formula  space group  theory  result
RbTlF4  Pbcm  r2SCAN meta-GGA  DOS effective mass md* of the conduction band 0.74 m₀; 300 K effective density of conduction-band states NC 1.6e+19 cm⁻³; splitting between the lowest and second-lowest conduction bands 1.28 eV; hole effective mass mp* 3.5 m₀; DOS effective mass m*_DOS (holes) 3.4 m₀; effective density of states at the valence band edge at 300 K 1.6e+20 cm⁻³
Sc2Co2Si  Immm  r2SCAN meta-GGA  average atomic basin volume of scandium from Bader analysis 11.0 Å3; average atomic basin volume of cobalt from Bader analysis 17.5 Å3; average atomic basin volume of silicon from Bader analysis 19.3 Å3
MgGaMoO4  Imma  HSE06 hybrid DFT  calculated energy band gap 2.85 eV
CsSbH2Br8  P-1  r2SCAN+rVV10  Cs 5p electron count per atom (filled states) 6.0; Cs 5p-band center vs. VBM (occupied states) -6.79 eV; Sb 5s electron count per atom (filled states) 1.4; Sb 5s-band center vs. VBM (occupied states) -9.88 eV; Sb 5p electron count per atom (filled states) 2.4; H 1s electron count per atom (filled states) 0.6
Sr2Rh2As  C2/c  r2SCAN meta-GGA  volume-normalized absorption cross section of a small nanosphere in water (400–700 nm) 19 μm²/μm³; volume-normalized absorption cross section of a small nanosphere in water (700–1350 nm) 4.3 μm²/μm³
RbRhTeO6  P312  r2SCAN meta-GGA  mean atomic spin moment of rhodium including its induced spin density 2 Bohr magnetons
BaCa2Mg2Ga2  R-3m  r2SCAN meta-GGA  unscreened plasma energy of the conduction electrons 1.96 eV; lowest bare plasma energy over all polarisations 1.75 eV; lowest plasmon frequency 10.31 eV; total solar absorptance of an opaque surface 50 %; visible light transmittance of a 10 nm film 27 %; spectral width of the hyperbolic regime 0.00 eV
KHC4O4Cl2  P1  r2SCAN + spin-orbit coupling  SOC-corrected r2SCAN band gap 3.48 eV
Ba3Ru2OsO9  R-3m  r2SCAN meta-GGA  5d-projected local density of states at the Fermi level per eV per barium atom 0.038; 4d-projected local density of states at the Fermi level per eV per ruthenium atom 0.55; 5d-projected local density of states at the Fermi level per eV per osmium atom 0.73; 2p-projected local density of states at the Fermi level per eV per oxygen atom 0.099
Zr6SiAs2  P-62m  r2SCAN meta-GGA  imaginary part of the interband dielectric function at 0.5 eV 32; imaginary part of the interband dielectric function at 0.75 eV 33; imaginary part of the interband dielectric function at 1 eV 35; imaginary part of the interband dielectric function at 1.25 eV 35; imaginary part of the interband dielectric function at 1.5 eV 38; imaginary part of the interband dielectric function at 2 eV 29
Ba7SbS5  Cmcm  r2SCAN+rVV10  Vzz(Sb) -13.5 ×10²¹ V/m²; (Vxx − Vyy)/Vzz at the Sb site 0.41; Sb quadrupolar coupling magnitude 178 MHz; max. NQR freq. (Sb) 51.7 MHz
Ni2ZnGa2  P-3m1  r2SCAN meta-GGA  reflectance at 450 nm 47 %; reflectance at 550 nm 41 %; reflectance at 633 nm 46 %; reflectance at 650 nm 49 %
CuMn2Se4  Fd-3m  r2SCAN meta-GGA  G-modulus 24.6 GPa; Young's modulus 66.3 GPa; lateral contraction ratio ν 0.35; density ρ 5.69 g/cm^3; hydrostatic bulk modulus 71.7 GPa; universal anisotropy 0.50
Pd2TeSe2  P21/m  r2SCAN meta-GGA  D(EF) 0.46 per eV per atom
Rh3SnB  R-3m  r2SCAN meta-GGA  average atomic basin volume of rhodium from Bader analysis 15.7 Å3; average atomic basin volume of tin from Bader analysis 17.1 Å3; average atomic basin volume of boron from Bader analysis 6.8 Å3
Ag2Zr(BO3)2  C2/m  r2SCAN meta-GGA  formation enthalpy -2.20 eV atom⁻¹
Co2FeSi  P4/mmm  r2SCAN meta-GGA  D(EF) 0.39 per eV per atom
TiTa2Rh9  P4/mmm  r2SCAN meta-GGA  D(EF) 0.52 per eV per atom
LaNiAsO  P4/nmm  r2SCAN meta-GGA  Vzz(O) 0.95 ×10²¹ V/m²; (Vxx − Vyy)/Vzz at the O site 0.00; O quadrupolar coupling magnitude 0.591 MHz; max. NQR freq. (O) 0.177 MHz
SrMo(PO4)2  P-1  r2SCAN+U  energy offset ΔE to the next same-spin valence band 0.23 eV
Y5Ag2Si2  Cmce  r2SCAN meta-GGA  reflection dip wavelength λ_dip 740 nm; dip reflectance 46 %
AsP3  Cm  r2SCAN+rVV10 shifted to the HSE06 gap  calculated blueshift of the absorption onset from the bandgap 1.71 eV; lowest photon energy with direct absorption coefficient α_dir ≥ 10 μm⁻¹ 2.55 eV; α_dir(589 nm) 0.37 per μm; theoretical maximum power conversion efficiency of a 0.5 μm thick solar cell from direct absorption 4.2 %
LaIrZn11  C2/m  r2SCAN meta-GGA  D(EF) 0.29 per eV per atom
Lu2CoGa8  P4/mmm  r2SCAN meta-GGA  Drude plasma energy ħΩ_p 5.19 eV; √⟨v_F²⟩ 7.40 ×10⁵ m/s; interconnect figure of merit ρλ 14.4 ×10⁻¹⁶ Ω m²; smallest intraband plasma frequency 3.54 eV; max. plasma freq. 5.84 eV; best-axis ρλ 11.7 ×10⁻¹⁶ Ω m²
Sr3AcSb2N  Immm  r2SCAN+rVV10  Ac 6d electron count per atom (filled states) 2.0; Ac 6d-band center vs. VBM (occupied states) -2.47 eV; Ac 5f electron count per atom (filled states) 0.6; Ac 5f-band center vs. VBM (occupied states) -2.14 eV; Sb 5s electron count per atom (filled states) 1.7; Sb 5s-band center vs. VBM (occupied states) -8.53 eV
Cs4Rb3TlI8  R-3m  r2SCAN+rVV10  Tl 6p electron count per atom (filled states) 0.9; I 5p electron count per atom (filled states) 5.7; I 5p-band center vs. VBM (occupied states) -0.78 eV
YRh2PtB  P4/mmm  r2SCAN meta-GGA  imaginary part of the interband dielectric function at 0.5 eV 8.9; imaginary part of the interband dielectric function at 0.75 eV 13; imaginary part of the interband dielectric function at 1 eV 18; imaginary part of the interband dielectric function at 1.25 eV 29; imaginary part of the interband dielectric function at 1.5 eV 32; imaginary part of the interband dielectric function at 2 eV 29
SrAg6Ga2  P4/mmm  r2SCAN meta-GGA  second-order elastic constant C11 98.5 GPa; second-order elastic constant C12 44.1 GPa; second-order elastic constant C13 75.3 GPa; second-order elastic constant C33 88.5 GPa; second-order elastic constant C44 46.0 GPa; second-order elastic constant C66 16.7 GPa
Zr2Pd2Cu2InGa  P-4m2  r2SCAN meta-GGA  imaginary part of the interband dielectric function at 3 eV 11; imaginary part of the interband dielectric function at 5 eV 14
FrRb2As  Cmcm  r2SCAN+rVV10  imaginary part of the interband dielectric function at 3 eV 4.5; imaginary part of the interband dielectric function at 5 eV 2.6
YPtGa3  I4mm  r2SCAN meta-GGA  Ga 4p electron count per atom (filled states) 2.2; occupied Ga 4p band center relative to the Fermi level -3.64 eV
C20H12CuN2O4  C2/c  r2SCAN+rVV10  G-modulus 6.1 GPa; Young's modulus 16.8 GPa; lateral contraction ratio ν 0.38; density ρ 1.58 g/cm^3; hydrostatic bulk modulus 20.0 GPa; universal anisotropy 22